First-principles data

Ba6AsN2Br3 (C2/m) by r²SCAN+rVV10 => electron effective mass for density of states calculations 1.6 mₑ, conduction-band effective DOS at 300 K 5e+19 cm⁻³, CB1–CB2 separation 0.19 eV, effective mass of holes 4.2 mₑ, hole DOS effective mass 7.5 mₑ, NV (300 K) 5.1e+20 cm⁻³
Rb3TlW2S8 (P-3m1) by r²SCAN+rVV10 => electron effective mass for density of states calculations 2.5 mₑ, conduction-band effective DOS at 300 K 9.8e+19 cm⁻³, CB1–CB2 separation 0.16 eV, effective mass of holes 1.3 mₑ, hole DOS effective mass 2.1 mₑ, NV (300 K) 7.8e+19 cm⁻³
FePtSb6 (C2/m) by r²SCAN+rVV10 => electron effective mass for density of states calculations 0.52 mₑ, conduction-band effective DOS at 300 K 9.4e+18 cm⁻³, CB1–CB2 separation 0.00 eV, effective mass of holes 0.099 mₑ, hole DOS effective mass 0.088 mₑ, NV (300 K) 6.6e+17 cm⁻³
Mg6HfO8 (Fm-3m) by r²SCAN => electron effective mass for density of states calculations 0.38 mₑ, conduction-band effective DOS at 300 K 5.9e+18 cm⁻³, CB1–CB2 separation 0.82 eV, effective mass of holes 2.6 mₑ, hole DOS effective mass 15 mₑ, NV (300 K) 1.4e+21 cm⁻³
Na2CuZnF6 (P21/c) by r²SCAN => electron effective mass for density of states calculations 6.2 mₑ, conduction-band effective DOS at 300 K 3.9e+20 cm⁻³, energy separation to the next conduction band of the same spin 0.00 eV, energy of the opposite-spin conduction band minimum above the CBM 2.55 eV, effective mass of holes 3.7 mₑ, hole DOS effective mass 2.7 mₑ
NbPtGa (F-43m) by r²SCAN => electron effective mass for density of states calculations 0.52 mₑ, conduction-band effective DOS at 300 K 9.4e+18 cm⁻³, CB1–CB2 separation 0.43 eV, effective mass of holes 0.32 mₑ, hole DOS effective mass 4.1 mₑ, NV (300 K) 2.1e+20 cm⁻³
Li2Pb2NpO6 (P-3) by r²SCAN+rVV10 => electron effective mass for density of states calculations 1.7 mₑ, conduction-band effective DOS at 300 K 5.4e+19 cm⁻³, energy separation to the next conduction band of the same spin 0.14 eV, energy of the opposite-spin conduction band minimum above the CBM 0.17 eV, hole DOS effective mass 31 mₑ, NV (300 K) 4.4e+21 cm⁻³
CsPb2TiCl8 (P-1) by r²SCAN+U+rVV10 => electron effective mass for density of states calculations 4.3 mₑ, conduction-band effective DOS at 300 K 2.2e+20 cm⁻³, energy separation to the next conduction band of the same spin 0.03 eV, energy of the opposite-spin conduction band minimum above the CBM 0.54 eV, effective mass of holes 7.5 mₑ, hole DOS effective mass 3.8 mₑ
CrTiF6 (C2/m) by r²SCAN+U => electron effective mass for density of states calculations 2.2 mₑ, conduction-band effective DOS at 300 K 8.2e+19 cm⁻³, energy separation to the next conduction band of the same spin 0.42 eV, energy of the opposite-spin conduction band minimum above the CBM 0.89 eV, effective mass of holes 11 mₑ, hole DOS effective mass 16 mₑ
K2Y2PuS6 (C2/m) by r²SCAN+rVV10 => electron effective mass for density of states calculations 8.0 mₑ, conduction-band effective DOS at 300 K 5.7e+20 cm⁻³, energy separation to the next conduction band of the same spin 0.15 eV, energy of the opposite-spin conduction band minimum above the CBM 1.07 eV, effective mass of holes 1.5 mₑ, hole DOS effective mass 1.2 mₑ
CrTiO4(SO4) (P1) by r²SCAN => electron effective mass for density of states calculations 3.9 mₑ, conduction-band effective DOS at 300 K 2e+20 cm⁻³, CB1–CB2 separation 0.10 eV, hole DOS effective mass 20 mₑ, NV (300 K) 2.2e+21 cm⁻³, splitting of the top two valence bands 0.04 eV
Cs2Ge3Br8 (C2/m) by r²SCAN+rVV10 => electron effective mass for density of states calculations 0.84 mₑ, conduction-band effective DOS at 300 K 1.9e+19 cm⁻³, CB1–CB2 separation 0.73 eV, effective mass of holes 5.3 mₑ, hole DOS effective mass 10 mₑ, NV (300 K) 8.3e+20 cm⁻³